DFT results

Al1 Fe1 N1 P1 in P3m1, on the lattice of FeAlNAs
functional: PBE
mean distance to the nearest neighbour: 2.053 Å
mean distance from the P site to its 4 nearest neighbours: 2.389 Å

Al1 Bi6 Ga5 in Cm
functional: PET-OMat-S (machine-learned potential)
lowest optical phonon at the zone centre (negative if imaginary): 26.98 cm⁻¹

diiron phosphide in P-62m, no spin
functional: PBEsol
density of states within about 0.2 eV of the Fermi level: 1.517 states/eV per atom
energy relative to the ferromagnetic start: 62.61 meV per Fe atom

Ge1 O6 Si2 in C222, -0.8% uniaxial strain along [100]
functional: PBE
volume: 14.9 Å³ per atom